| formula | space group | functional | density ρ [g/cc] | average nearest-neighbour interatomic distance [Å] | length of lattice vector a [Å] | unit-cell parameter c [Å] | average nearest-neighbor distance at the 4-coordinate Au site [Å] |
|---|---|---|---|---|---|---|---|
| UAuC2 | P4/nmm | DFT (PBEsol) | 13.44 | 1.864 | 3.591 | 8.795 | 2.539 |